compound & symmetry & case & theory & remark & result \\
\hline
Cd2Hg6SeSTe6 & R3m & - & PET-OMat-S (machine-learned potential) & - & formation energy per atom -0.23 eV/atom \\
Ge$_3$S$_4$Se$_2$ & - & two-dimensional crystal & PBE & doubtful & E$_{vac}$ − E$_{CBM}$ 5.50 eV \\
TaMoS$_4$ & Pm & +1.2% (001) biaxial strain & PBE+D3(BJ) & - & calculated E$_g$ 0.00 eV \\
HfZrSnSe$_6$ & P3m1 & - & r2SCAN+D3(BJ) & - & formation energy per atom -1.19 eV/atom \\
Pd4Au3Ag2In3 & P-3m1 & at 12 GPa & r2SCAN & - & cell volume per atom 16.1 A^3/atom \\
PtNi2 & I4/mmm & +1.6% uniaxial strain along [110] & PBEsol & - & magnetization M 0.55 μ_B/atom \\
MgZn$_2$O$_3$ & P3m1 & +3% (0001) biaxial strain & PBE & - & lattice constant a 3.394 Å; length of lattice vector c 15.21 Å; D$_{calc}$ 4.444 g/cc; mean nearest-neighbour distance 2.021 Å; shortest Mg–neighbor distance in the first coordination shell 2.015 Å; longest Mg bond length in the first coordination shell 2.016 Å \\
PbSc$_2$B$_2$S$_7$ & R32 & - & MACE-MPA-0 (machine-learned potential) & - & lowest zone-center optical phonon frequency (negative if imaginary) -38.73 cm-1 \\
Sr$_2$PbSnO$_6$ & C2/m & - & SevenNet-0+D3(BJ) (machine-learned potential) & - & formation energy per atom -2.11 eV/atom \\
CSiO4 & F-43m & - & LDA & - & effective mass of electrons 0.75 m₀ \\
Sc$_2$YInO$_6$ & R3 & +1.5% biaxial strain in (0001), no Poisson relaxation & r2SCAN & doubtful & harmonic mean of the directional hole effective masses 1.421 m₀ \\
W$_7$Re & C2/m & - & r2SCAN+rVV10 & doubtful: it includes the strain energy of another functional's geometry & formation energy per atom 0.01 eV/atom \\
EuSrO2 & P2/m & +3.6% uniaxial strain along [001] & PBE & - & longest O bond length in the first coordination shell 2.626 Å; mean transverse normal strain -0.790 % \\
HfNBr & Pmmn & pressurized to 8 GPa & PBE+D3(BJ) & without LO-TO splitting & ω$_{max}$(Γ) 723 cm-1 \\
Na$_4$TiP$_2$O$_9$ & Cmme & [001] axis strained uniaxially by +2% & PET-OMAD-S (machine-learned potential) & - & cell volume per atom 13.2 A^3/atom \\
BeZn$_3$S$_4$ & P3m1 & +2% biaxial strain in (11$\bar{2}$0), no Poisson relaxation & PBEsol & - & calculated E$_g$ (direct) 2.306 eV \\